First-principles data

compound	case	method	remark	maximum total electron-impact ionization cross section [Å²]	position of the maximum in the electron ionisation cross-section [eV]
gaseous GeH2(OH2)	name: aquadihydridogermanium	binary-encounter-Bethe (BEB) theory on Hartree-Fock orbitals with an ωB97M-V threshold	not checked against measurements	7.28	60
gaseous Zr(SH)	name: (sulfanyl)zirconium	binary-encounter-Bethe (BEB) theory on Hartree-Fock orbitals with an ωB97M-V threshold	not checked against measurements; Hartree-Fock's electronic state may differ from DFT's; a ground state's spin is unsure	10.8	52
gaseous AsH2(NHMe)	name: (methylamino)arsine	binary-encounter-Bethe (BEB) theory on Hartree-Fock orbitals with an ωB97M-V threshold	not checked against measurements	9.92	68
gaseous B2Br4	name: diboron tetrabromide	binary-encounter-Bethe (BEB) theory on Hartree-Fock orbitals with an ωB97M-V threshold	not checked against measurements	18.3	64
gaseous Zn(SiCl3)Cl	name: chloro(trichlorosilyl)zinc	binary-encounter-Bethe (BEB) theory on Hartree-Fock orbitals with an ωB97M-V threshold	not checked against measurements	16.9	72
gaseous GeH(OH)3	name: trihydroxygermane	binary-encounter-Bethe (BEB) theory on Hartree-Fock orbitals with an ωB97M-V threshold	not checked against measurements	8.15	91
gaseous GeEtCl2	name: dichloro(ethyl)germanium	binary-encounter-Bethe (BEB) theory on Hartree-Fock orbitals with an ωB97M-V threshold	not checked against measurements	14.7	70
gaseous SiH2(OiPr)	name: dihydrido(isopropoxo)silicon	binary-encounter-Bethe (BEB) theory on Hartree-Fock orbitals with an ωB97M-V threshold	not checked against measurements	13.0	75
gaseous Mo(PF3)2	name: bis(trifluorophosphine)molybdenum	binary-encounter-Bethe (BEB) theory on Hartree-Fock orbitals with an ωB97M-V threshold	not checked against measurements; Hartree-Fock's electronic state may differ from DFT's; a ground state's spin is unsure	15.9	96
gaseous B(NH2)2	name: diamidoboron	binary-encounter-Bethe (BEB) theory on Hartree-Fock orbitals with an ωB97M-V threshold	not checked against measurements	7.11	74
gaseous Rh(SiH3)(CO)2	name: dicarbonyl(silyl)rhodium	binary-encounter-Bethe (BEB) theory on Hartree-Fock orbitals with an ωB97M-V threshold	not checked against measurements; Hartree-Fock's electronic state may differ from DFT's	14.9	80
gaseous WF5(NCO)	name: pentafluoro(isocyanato)tungsten	binary-encounter-Bethe (BEB) theory on Hartree-Fock orbitals with an ωB97M-V threshold	not checked against measurements; Hartree-Fock's electronic state may differ from DFT's	11.4	118
gaseous W(NtBu)(NMe2)	name: (tert-butylimido)(dimethylamido)tungsten	binary-encounter-Bethe (BEB) theory on Hartree-Fock orbitals with an ωB97M-V threshold	not checked against measurements; its ionization threshold is unsure; Hartree-Fock's electronic state may differ from DFT's; a ground state's spin is unsure	25.4	74
gaseous HfCp2(OMe)	name: bis(cyclopentadienyl)(methoxo)hafnium	binary-encounter-Bethe (BEB) theory on Hartree-Fock orbitals with an ωB97M-V threshold	not checked against measurements; Hartree-Fock's electronic state may differ from DFT's	30.7	73
gaseous NHF2	name: difluoroamine	binary-encounter-Bethe (BEB) theory on Hartree-Fock orbitals with an ωB97M-V threshold	not checked against measurements	4.02	116
gaseous Si(O)MeF	name: fluoro(methyl)oxosilicon	binary-encounter-Bethe (BEB) theory on Hartree-Fock orbitals with an ωB97M-V threshold	not checked against measurements	7.76	88